At the r2SCAN level, the (210) face of PdSi (space group #198) shows a work function Φ of 4.67 eV. At the r2SCAN level, the (11-3) face of Ni3Si2Zr (space group #12) (treated as non-magnetic) shows a work function Φ of 4.64 eV.